[r2SCAN+rVV10//rev-vdW-DF2] elementary step CO2* → CO* + O* on O-covered Rh(111) with 9.9 preadsorbed O atoms per nm², slab cell with a surface area of 1.01 nm² (remark: the same calculation in rev-vdW-DF2 missed its lab check on clean surfaces' barriers; the layer rearranges into a higher form than its reference, and a lower one may exist; the search may have missed a lower arrangement of the layer; the slab's lower magnetic state isn't used): forward activation barrier from the adsorbed reactant = 2.29 eV, activation barrier for the back reaction starting from separately adsorbed products = 1.13 eV, ETS − E(gas-phase reactant) = 1.98 eV, transition-state destabilisation relative to the clean surface, both energies referenced to the gas (positive = less stable) = 1.84 eV
[rev-vdW-DF2] reaction MoCp(CO)2(NO)* → Mo(CO)2(NO)* + (Cp)* on Mo(110) (remark: this method missed its lab check; it probably has a faster way to split; DFT didn't follow the whole path): forward activation barrier from the adsorbed reactant = 2.74 eV, ETS − E(gas-phase reactant) = -3.40 eV
[RPBE//rev-vdW-DF2] reaction Ru(C2H5)Cp(CO)2* → Ru(C2H4)Cp(CO)2* + H* on Ru(0001) precovered with 10.1 H per nm², slab cell with a surface area of 1.59 nm² (remark: the search may have missed a lower arrangement of the layer): forward activation barrier from the adsorbed reactant = 1.14 eV, ETS − E(gas-phase reactant) = 1.18 eV, transition-state destabilisation relative to the clean surface, both energies referenced to the gas (positive = less stable) = 0.53 eV
[RPBE//rev-vdW-DF2] CHNC(CH3)NC* fragmentation step giving CH3CNCH* + CN* on an Ir(111) slab: forward activation barrier from the adsorbed reactant = 1.83 eV
[optB88-vdW//rev-vdW-DF2] dissociation of adsorbed SiHOCH(CH3)2 into SiOCH(CH3)2* and H* on Si-terminated C54 TiSi2(111) (remark: the same calculation in rev-vdW-DF2 missed its lab check): forward activation barrier from the adsorbed reactant = 0.68 eV